Computed values

Calculations on the reaction O-MoCl4* + N2H4 → O-MoCl3(NHNH2)* + HCl (co-reactant's ligand exchange; following O-H* + MoCl5 → O-MoCl4* + HCl; the grafted Mo is bonded to one O of the surface) on hydroxylated α-cristobalite SiO2(101) with 4.9 single silanols per nm² (in-plane supercell area 1.63 nm²) with r2SCAN+rVV10 yield a Bader atomic charge Q(O) of the reacting atom in the transition-state structure of -1.38 e, a Bader atomic charge Q(Mo) of the reacting atom in the transition-state structure of 2.25 e, a Bader atomic charge Q(Cl) of the reacting atom in the transition-state structure of -0.61 e and a Bader atomic charge Q(N) of the reacting atom in the transition-state structure of -0.80 e. Calculations on the reaction SiH3(nBu) → SiH2(nBu)* + H* (SiH3(nBu) = butylsilane) on amorphous Al2O3 with 7.2 OH per nm² (1.11 nm² cell) with r2SCAN+rVV10 (remark: one patch of a glass that a learned potential made; the slab has a lower form) yield a Bader atomic charge of the O atom taking part in the reaction, at the transition state of -1.75 e, a Bader atomic charge of the Al atom taking part in the reaction, at the transition state of 2.54 e, a Bader atomic charge of the Si atom taking part in the reaction, at the transition state of 2.92 e and a Bader atomic charge of the H atom taking part in the reaction, at the transition state of -0.74 e.